Crystal	Space group	Method	Remark	K/G	Longitudinal sound velocity [km/s]	Transverse sound velocity [km/s]	Average acoustic velocity [km/s]	Characteristic Debye temperature Θ [K]	Amorphous limit of the lattice thermal conductivity [W/mK]
tetragonal PtRh2Fe5	I4/mmm, no. 139	DFT (r2SCAN)	metallic, and in good metals electrons carry most of the heat	2.65	5.33	2.67	3.00	377	1.1
hexagonal Mg17La2	P63/mmc, no. 194	DFT (r2SCAN)	metallic, and in good metals electrons carry most of the heat	1.31	5.75	3.54	3.90	399	0.84
orthorhombic Mo4Gd4O11	Pbam, no. 55	r²SCAN+U	-	2.26	5.24	2.77	3.09	386	1.1
hexagonal Sn3Zn6Ca2	P-62m, no. 189	DFT (r2SCAN)	metallic, and in good metals electrons carry most of the heat	2.16	3.87	2.07	2.31	247	0.57
trigonal ZnBa3Ge2O8	P-3m1, no. 164	DFT (r2SCAN)	-	2.42	5.03	2.60	2.91	351	0.94
LaZn2Ga	Amm2	DFT (r2SCAN)	metallic, and in good metals electrons carry most of the heat	1.66	4.21	2.43	2.70	294	0.68
trigonal CrMn2Te6	P-31m, no. 162	r²SCAN+rVV10	metallic, and in good metals electrons carry most of the heat	2.55	2.88	1.46	1.64	164	0.36
CaCo(CO3)2	R-3	r²SCAN+U	-	2.49	6.89	3.52	3.95	533	1.6
hexagonal AgCuSr2Sb2	P-6m2, no. 187	r²SCAN+rVV10	-	1.49	4.04	2.40	2.66	264	0.55
monoclinic Ni5O8	C2/m, no. 12	r²SCAN+U	-	2.18	6.93	3.70	4.13	582	1.8
hexagonal TaSc2B6	P6/mmm, no. 191	DFT (r2SCAN)	metallic, and in good metals electrons carry most of the heat	0.97	9.33	6.15	6.73	945	2.7
BaRu2O8	C2/m	DFT (r2SCAN)	-	2.73	3.28	1.63	1.83	214	0.56